Calculated properties

MACE-MPA-0 (machine-learned potential) gives a neutral Pd vacancy (next to 12 Pd) in RhPd7 (space group Fm-3m) (32-atom cell, Rh-rich) a formation energy of 1.15 eV.
TPSS gives a neutral hafnium vacancy defect (Vac_Hf) in tetragonal HfY2P3 (space group I4/mmm) (supercell size: 30 atoms, reference: pure elements) (remark: doubtful: it includes the strain energy of another functional's geometry) a formation energy of 3.64 eV.
PET-OMat-S (machine-learned potential) predicts that a neutral nickel vacancy defect (Vac_Ni) (site 4 of 5) in orthorhombic Ni5Pd2Pt (space group Pmm2) (supercell size: 32 atoms, reference: pure elements) has a formation energy of 1.06 eV.
r2SCAN gives a neutral sulfur vacancy defect (Vac_S) (site 3 of 3) in hexagonal AlCoGd3S7 (space group P63) (supercell size: 24 atoms, reference: pure elements) (remark: doubtful: it includes the strain energy of another functional's geometry) a formation energy of 2.78 eV.
PET-OMat-S (machine-learned potential) gives a neutral titanium-on-copper antisite (Ti_Cu) in tetragonal Al2CuNiIr2Ti2 (space group P-4m2) (supercell size: 32 atoms, reference: pure elements) a formation energy of -0.34 eV.
MS-PBEl gives a neutral niobium-on-tungsten antisite (Nb_W) (site 3 of 3) in trigonal W3NbS3Se5 (space group P3m1) (supercell size: 36 atoms, reference: pure elements) (remark: doubtful: it includes the strain energy of another functional's geometry) a formation energy of -0.88 eV.
MACE-MPA-0 (machine-learned potential) predicts that a neutral selenium vacancy defect (Vac_Se) (site 3 of 5) in trigonal Zn3Cd3SSe5 (space group P3m1) (supercell size: 36 atoms, reference: pure elements) has a formation energy of 2.48 eV.
vdW-DF2 gives a neutral zinc vacancy defect (Vac_Zn) in trigonal ZnCu2Sc3 (space group P-3m1) (supercell size: 36 atoms, reference: pure elements) (remark: doubtful: it includes the strain energy of another functional's geometry) a formation energy of 1.30 eV.
r2SCAN gives a neutral gold-on-strontium antisite (Au_Sr) in monoclinic Ga2Au6Sr (space group C2/m) (supercell size: 36 atoms, reference: pure elements) a formation energy of 3.87 eV.
HSE06 predicts that a neutral aluminum-on-copper antisite (Al_Cu) in cubic AlCu2Sc (space group Fm-3m) (supercell size: 32 atoms, reference: pure elements) (remark: doubtful: it includes the strain energy of another functional's geometry) has a formation energy of 0.26 eV.
PET-MAD-S 1.6 (machine-learned potential) gives the neutral fluorine interstitial (F_i) in monoclinic Tl3Cs2Br5 (space group C2/m) (supercell size: 30 atoms, reference: pure elements) a formation energy of -2.36 eV.
LDA predicts that a neutral Sn vacancy (site 2 of 3) in Sn3Ge11Si2 (space group P3m1) (48-atom cell, from the pure elements) (remark: doubtful: it includes the strain energy of another functional's geometry) has a formation energy of 2.20 eV.